| Crystal | Theory | Remark | ΔH_TS (298 K, singlet, step 1 of 2, vs. separated reactants) [kJ/mol] |
|---|---|---|---|
| the gas-phase ligand exchange Ni(CH2CHCH2)Cp + SiH2I2 → NiCpI + SiH2ICH2CHCH2 | r2SCAN-D4//ωB97X-D3(BJ) | not checked against measurements; part of the path wasn't followed, so the barrier may be higher | 84.2 |